AlHI2 adsorbate on Ni2Al3(10-11), Al-terminated by rev-vdW-DF2 (remark: this method missed its lab check on binding energies) -> Gibbs free energy change on adsorption (harmonic) at 200 °C and 10 Pa -1.38 eV, Gibbs free energy change on adsorption (harmonic) at 300 °C and 10 Pa -1.11 eV, Gibbs free energy change on adsorption (harmonic) at 400 °C and 10 Pa -0.85 eV
SiF2 adsorbed on Si-terminated ZrSi2(021) (axes c < a < b) by r2SCAN+rVV10//rev-vdW-DF2 (remark: the same calculation in rev-vdW-DF2 missed its lab check on binding energies) -> Gibbs free energy change on adsorption (harmonic) at 200 °C and 10 Pa -1.27 eV, Gibbs free energy change on adsorption (harmonic) at 300 °C and 10 Pa -1.02 eV, Gibbs free energy change on adsorption (harmonic) at 400 °C and 10 Pa -0.77 eV
AlF3 adsorbed on Al-terminated NiAl(100) by optB88-vdW//rev-vdW-DF2 (remark: the same calculation in rev-vdW-DF2 missed its lab check on binding energies) -> Gibbs free energy change on adsorption (harmonic) at 200 °C and 10 Pa -1.53 eV, Gibbs free energy change on adsorption (harmonic) at 300 °C and 10 Pa -1.28 eV, Gibbs free energy change on adsorption (harmonic) at 400 °C and 10 Pa -1.03 eV
NH3 on the (101) face of Al/Cu-terminated θ-CuAl2 by rev-vdW-DF2 (remark: this method missed its lab check on binding energies) -> Gibbs free energy change on adsorption (harmonic) at 200 °C and 10 Pa 0.28 eV, Gibbs free energy change on adsorption (harmonic) at 300 °C and 10 Pa 0.50 eV, Gibbs free energy change on adsorption (harmonic) at 400 °C and 10 Pa 0.72 eV
Cu(hfac)(vtms) adsorbed on Al/Cu-terminated η2-CuAl(001) (axes b < c < a), hfac: hexafluoroacetylacetonate, vtms: vinyltrimethylsilane, SiC5H12 by rev-vdW-DF2 (remark: this method missed its lab check on binding energies) -> Gibbs free energy change on adsorption (harmonic) at 200 °C and 10 Pa -2.20 eV, Gibbs free energy change on adsorption (harmonic) at 300 °C and 10 Pa -1.89 eV, Gibbs free energy change on adsorption (harmonic) at 400 °C and 10 Pa -1.58 eV
SiHF3 adsorbed on Rh(100) by r2SCAN+rVV10//rev-vdW-DF2 (remark: the same calculation in rev-vdW-DF2 missed its lab check on binding energies; some starts fell apart, so it may be short-lived) -> Gibbs free energy change on adsorption (harmonic) at 200 °C and 10 Pa 0.76 eV, Gibbs free energy change on adsorption (harmonic) at 300 °C and 10 Pa 0.97 eV, Gibbs free energy change on adsorption (harmonic) at 400 °C and 10 Pa 1.18 eV
Ir(CH3COCHCOCH3)3 adsorbed on the (100) face of iridium, acac: acetylacetonate by r2SCAN+rVV10//rev-vdW-DF2 (remark: the same calculation in rev-vdW-DF2 missed its lab check on binding energies) -> Gibbs free energy change on adsorption (harmonic) at 200 °C and 10 Pa -2.16 eV, Gibbs free energy change on adsorption (harmonic) at 300 °C and 10 Pa -1.78 eV, Gibbs free energy change on adsorption (harmonic) at 400 °C and 10 Pa -1.40 eV
MoBr4 adsorbed on Si-terminated Mo5Si3(110) by optB88-vdW//rev-vdW-DF2 (remark: the same calculation in rev-vdW-DF2 missed its lab check on binding energies; some starts fell apart, so it may be short-lived) -> Gibbs free energy change on adsorption (harmonic) at 200 °C and 10 Pa -1.67 eV, Gibbs free energy change on adsorption (harmonic) at 300 °C and 10 Pa -1.38 eV, Gibbs free energy change on adsorption (harmonic) at 400 °C and 10 Pa -1.10 eV
CHCCHCO on Al/Ru-terminated RuAl(110) by RPBE//rev-vdW-DF2 (remark: the same calculation in rev-vdW-DF2 missed its lab check on binding energies) -> Gibbs free energy change on adsorption (harmonic) at 200 °C and 10 Pa -1.36 eV, Gibbs free energy change on adsorption (harmonic) at 300 °C and 10 Pa -1.03 eV, Gibbs free energy change on adsorption (harmonic) at 400 °C and 10 Pa -0.72 eV
SiCl3I(ads) on the mixed Mo–Si termination of tetragonal MoSi2(110) by optB88-vdW//rev-vdW-DF2 (remark: the same calculation in rev-vdW-DF2 missed its lab check on binding energies) -> Gibbs free energy change on adsorption (harmonic) at 200 °C and 10 Pa -1.04 eV, Gibbs free energy change on adsorption (harmonic) at 300 °C and 10 Pa -0.79 eV, Gibbs free energy change on adsorption (harmonic) at 400 °C and 10 Pa -0.54 eV
AlF2I* on Al-terminated D0₂₃ (tI16) ZrAl3(110) by rev-vdW-DF2 (remark: this method missed its lab check on binding energies) -> Gibbs free energy change on adsorption (harmonic) at 200 °C and 10 Pa -1.06 eV, Gibbs free energy change on adsorption (harmonic) at 300 °C and 10 Pa -0.79 eV, Gibbs free energy change on adsorption (harmonic) at 400 °C and 10 Pa -0.51 eV
Ti(CH3CH(CH3)O)4 adsorbed on Si-terminated C54-TiSi2(111) by optB88-vdW//rev-vdW-DF2 (remark: the same calculation in rev-vdW-DF2 missed its lab check on binding energies) -> Gibbs free energy change on adsorption (harmonic) at 200 °C and 10 Pa -0.47 eV, Gibbs free energy change on adsorption (harmonic) at 300 °C and 10 Pa -0.12 eV, Gibbs free energy change on adsorption (harmonic) at 400 °C and 10 Pa 0.22 eV
adsorbed SiH3N(C(CH3)(NCH(CH3)2))(CH(CH3)2) on copper (111) by optB88-vdW//rev-vdW-DF2 (remark: the same calculation in rev-vdW-DF2 missed its lab check on binding energies; a lower, chelated state may have been missed) -> Gibbs free energy change on adsorption (harmonic) at 200 °C and 10 Pa 0.57 eV, Gibbs free energy change on adsorption (harmonic) at 300 °C and 10 Pa 0.88 eV, Gibbs free energy change on adsorption (harmonic) at 400 °C and 10 Pa 1.19 eV